Simulation summary

When VCaRbS4 (P21/m) is calculated with HSE06, the calculated bandgap is 2.3 eV.
When ZnAlMoO4 (Cmcm) is calculated with HSE06, the calculated bandgap is 2.6 eV.
We ran HSE06 on SnBaB12 (Fm-3m) and found that its calculated bandgap is 0.8 eV.
We ran HSE06 on YbEuSi4N7 (P63mc) and found that its calculated bandgap is 2.3 eV.
When Np4NaO12 (P-1) is calculated with r2SCAN+U, the calculated bandgap is 1.6 eV.
We ran HSE06 on Ni3As2 (Ibam) and found that its calculated bandgap is 0.0 eV.
We ran HSE06 on Ba6Ge2ON (P21/c) and found that its calculated bandgap is 0.0 eV.
When Nb3PSe3 (P63/m) is calculated with HSE06, the calculated bandgap is 0.0 eV.
When Fe3MgSr4O12 (Im-3m) is calculated with HSE06, the calculated bandgap is 0.0 eV.
When Mg(ClO3)2·2H2O (P21/c) is calculated with HSE06, the calculated bandgap is 7.3 eV.
When Au2Ca4Ge (R-3m) is calculated with r²SCAN, the calculated bandgap is 0.0 eV.
We ran HSE06 on PuPa2O6 (P-3m1) and found that its calculated bandgap is 0.0 eV.